Computed values

Calculations on polar Pca2₁ ZrO₂ containing Gd on 6.25% of cation sites together with compensating O-site vacancies on 1.56% of O sites (ε_biax = +1%, (111) film, one Zr₃₀Gd₂O₆₃ SQS, monodomain, axes: 1 long, 3 along P (P = 0 in fluorite)) with DFT-PBEsol (remark: not checked against measurements) yield an elastic stiffness C11 of 319 GPa, an elastic stiffness C22 of 359 GPa, an elastic stiffness C33 of 363 GPa, an elastic stiffness C23 of 124 GPa, an elastic stiffness C13 of 102 GPa and an elastic stiffness C12 of 129 GPa.
With DFT-PBEsol, we obtain for Pca2₁ Hf₀.₅Zr₀.₅O₂ with 6.25% Ce on the cation sites (ε_biax = -3%, (001) film, one Hf₁₅Zr₁₅Ce₂O₆₄ SQS, monodomain, axes: 1 long, 3 along P (P = 0 in fluorite)) (remark: not checked against measurements) an elastic stiffness C11 of 452 GPa, an elastic stiffness C22 of 386 GPa, an elastic stiffness C33 of 418 GPa, an elastic stiffness C23 of 161 GPa, an elastic stiffness C13 of 154 GPa and an elastic stiffness C12 of 214 GPa.
Calculations on polar Pca2₁ ZrO₂ containing Ni on 3.12% of cation sites together with compensating O-site vacancies on 1.56% of O sites (fully relaxed (zero stress), one Zr₃₁NiO₆₃ SQS realization, single ferroelectric domain, Voigt axes 1 ∥ long lattice vector and 3 ∥ P counted from fluorite) with hybrid DFT (HSE06) (remark: not checked against measurements) yield an elastic stiffness C11 of 331 GPa, an elastic stiffness C22 of 387 GPa, an elastic stiffness C33 of 388 GPa, an elastic stiffness C23 of 129 GPa, an elastic stiffness C13 of 98 GPa and an elastic stiffness C12 of 127 GPa.
Calculations on polar orthorhombic (Pca21) ZrO2 with Y on 12.5% of the cation sites and compensating vacancies on 3.12% of the O sites ((111) film at 0% biaxial strain, one quasi-random Zr28Y4O62 cell, single domain, axis 1 the long one and 3 along the polarization as counted from fluorite) with DFT (LDA) (remark: not checked against measurements; a more distorted form of the stress-free polar phase is lower) yield an elastic stiffness C11 of 329 GPa, an elastic stiffness C22 of 376 GPa, an elastic stiffness C33 of 386 GPa, an elastic stiffness C23 of 142 GPa, an elastic stiffness C13 of 129 GPa and an elastic stiffness C12 of 154 GPa.